1. monoclinic HfO₂(010) sandwiched between TiN(001) electrodes with an excess of 3.7 O atoms/nm², Hf atom (bonded to 7 O at 2.15 to 2.28 Å and 1 N at 2.19 Å; bonded to the added N; 3.1 Å into the monoclinic HfO2(010) from the electrode's outer plane) at N on O's site (2.1 Å into the monoclinic HfO2(010) from the electrode's outer plane) in a stack: LAK ΔSCF on r²SCAN geometries (remark: atoms' shifts narrowly missed their lab check; one small model of the interface; without the defect, a final state screened by an electron from the metal, up to 1 eV under the poorly screened one; the frozen core made Hf's shifts 21% too large in test molecules) Hf 4f chemical shift relative to the same atom in the absence of the defect -0.21 eV
2. SiO₂(0001) (α-quartz, 9.7 geminal SiOH/nm²), etch step (*O)Si(OH)3 + H2O(g) + H2O(g) → *OH + H2O(g) + Si(OH)4(g) (H2O breaking the last Si-O back bond, with a second H2O as the proton's relay; once the site has reacted with 1 H2O), 1.44 nm² slab model: transition-state theory on HSE06-D3(BJ)//r²SCAN+rVV10 (remark: r2SCAN+rVV10 missed its lab check on barriers; a higher saddle may lie on the way; the products lie above the transition state) log10 of the rate constant in s⁻¹ for reaction from the adsorbed state at 25 °C -28.8, log10 of the rate constant in s⁻¹ for reaction from the adsorbed state at 250 °C -11.7, log10 of the rate constant in s⁻¹ for reaction from the adsorbed state at 600 °C -2.7
3. vitreous Hf₂Si₂O₅N₂, reaction Hf-O + HBr → Hf-Br + H-O of one molecule with one Hf-O bond, minimum from a search over such bonds: PBE0-D3(BJ) on r²SCAN+rVV10 geometries (remark: the same calculation in r2SCAN+rVV10 missed its lab check on reaction energies; a learned potential made the glass; the search is unsure in glasses with a metal; the attacked bond doesn't fully break) reaction energy ΔE referenced to the isolated molecule and the bare glass, negative if favorable -1.32 eV
4. monoclinic HfO2 in P21/c, Pb on Hf's site, charge +1, spin 1/2, about C1 symmetry, nucleus: Hf with 7 O at 2.04 to 2.21 Å, 2.14 Å from the atom with the most spin: HSE06 (remark: the isotropic part lacks core polarization) smallest-magnitude principal value of the ¹⁷⁷Hf hyperfine tensor -17.3 MHz, ¹⁷⁷Hf principal hyperfine coupling constant (middle by magnitude) -18.5 MHz, ¹⁷⁷Hf principal hyperfine coupling constant (largest in magnitude) -20.2 MHz
5. Ge-H bond cleavage of cluster GeH₂(SiH₃)-H (SiGe model) by F⁻(aq) with NH₄⁺(aq), reactants plus 3 explicit H2O, preformed etchant complex conc. 1 M, direct non-adduct route: PBE0-D3(BJ)/SMD//B3LYP-D4 (remark: this method missed its lab check; ωB97M-V's barriers for Ge and SiGe are far above those from measured etch rates) ΔG‡ at 25 °C (maximum rise in G from the reactants or any prior minimum) 139.3 kJ mol⁻¹, log₁₀(k_TST/s⁻¹) per bond (25 °C, [preassociated etchant] = 1 M) -11.6
6. one Nb atom on free-standing graphene with a divacancy whose 4 rim atoms are replaced by N and O in turn, at its deepest site: r²SCAN+rVV10 minimum Nb–C separation 2.09 Å
7. gaseous Al(C14H23N2O2)(Me)2 (C14H23N2O2 has SMILES CC(C1=NC(C(C)C)CO1)=C1[N-]C(C(C)C)CO1), from the P212121 crystal, 8 f.u. per primitive cell: rev-vdW-DF2 dipole moment 0.61 D, mean bond length ⟨d(Al–N)⟩ 1.920 Å, mean bond length ⟨d(Al–C)⟩ 1.982 Å
8. aqueous conversion of [Fe(C6H4O2)2(H2O)]²⁻ (square pyramidal, quintet, ligand bound by 4 phenolic O) to [Fe(C6H4O2)2]²⁻ (tetrahedral, quintet, ligand bound by 4 phenolic O), balanced by liquid water; ligand, in any protonation state: catecholate: ωB97M-V/SMD//B3LYP-D4 with 12 explicit outer waters and a learned potential's vibrations (remark: not checked against measurements; unsure by about 10 kJ/mol) standard Gibbs energy change (ΔG°, 25 °C) 15.0 kJ mol⁻¹
9. amorphous In-Ga-Zn oxide (In:Ga:Zn = 1:4:1), Ga atom (bonded to 4 O at 1.82 to 1.89 Å) (the higher in coupling of 2 such), defect-free, quenched sample 3: r²SCAN with semicore states (remark: such values missed their lab check; a learned potential made the glass) nuclear quadrupole coupling constant C_Q of ⁷¹Ga 23.4 MHz
10. Ir(111), with a quarter layer of O in fcc hollows (2×2), F atom (bonded to C, and to Ir of the surface) of intact adsorbed CF3, coverage 0.98 per nm²: r²SCAN ΔSCF on r²SCAN+rVV10 geometries (remark: its lab check passed, but had no case like this; a bond of the surface opens) binding energy of the F 1s photoemission line (zero at the Fermi level, calibrated using one measured line) 685.39 eV
11. Zr(N(CH₃)₂)4(g) + N₂H₄(g) → Zr(N(CH₃)₂)3(NH₂NH)(g) + HN(CH₃)₂(g): r²SCAN-D4//ωB97X-D3(BJ) (remark: the same calculation in ωB97M-V missed its lab check on transition metals' reaction enthalpies) molar reaction enthalpy Δ_rH at T = 298 K -26.4 kJ mol⁻¹
12. TiSi2 in Cmcm, free-standing 2.25 nm thick (010) film, 16 atomic layers, both faces Si-terminated and cut 1.99 Å above the next Ti layer: RPBE on rescaled r²SCAN geometries (remark: this method missed its lab check on elements' work functions) WF 5.04 eV
13. NbAl₃ in I4/mmm, sodium diffusion by exchange with a vacancy, Al-site substitutional–vacancy pair, vacancy also on the Al site: r²SCAN (remark: not checked against measurements; an upper bound; activation energies built on it missed their lab check) migration barrier within the (001) plane 1.43 eV, upper bound on the barrier to 3D long-range migration, E_m 1.90 eV, energy of the highest solute–vacancy exchange transition state above the lowest-energy solute–vacancy pair 0.69 eV
14. elementary step CH₃OH* → CH₃* + OH* over Mo(321) in the presence of 2.7 preadsorbed CH₂CHCH₂ species per nm², lateral cell area: 1.11 nm²: rev-vdW-DF2 (remark: this method missed its lab check on clean surfaces' barriers; a structure isn't fully relaxed; any barrier to entering the layer is left out) apparent activation energy relative to the gas-phase reactant 0.05 eV
15. rutile GeO₂, V(O)–N(O) complex, charge 0, spin 1/2, about C2v symmetry, nucleus: Ge with 1 N at 1.80 Å and 4 O at 1.82 to 1.93 Å, 3.65 Å from the atom with the most spin, mean of 2 alike: HSE06 (remark: this charge is never the stable one; the isotropic part lacks core polarization) ⁷³Ge isotropic HF parameter a -65.3 MHz, uniaxial part (A∥ − A_iso)/2 of the Ge-73 hyperfine tensor -3.97 MHz
16. Y/V co-substituted Pca2₁ ZrO₂ (Y on 9.38% of cation sites, V on 9.38% of cation sites), zero external stress, one special quasi-random Zr₂₆Y₃V₃O₆₄ cell, domain-wall-free switching with interchange of the spacer and polar layers: PBEsol (remark: not checked against measurements; the polar phase is strongly distorted) ferroelectric switching barrier 23.0 meV per formula unit, ΔE(reversed − initial), same dopant site occupancy 11.5 meV per formula unit, c-axis spontaneous polarization, half the polarization change on switching 41.4 μC cm⁻²